Computed values

With r²SCAN+rVV10, we obtain for GeSi3 (space group No. 10) (-0.5% biaxial strain in the (010) plane) a volume per atom of 20.4 A^3/atom.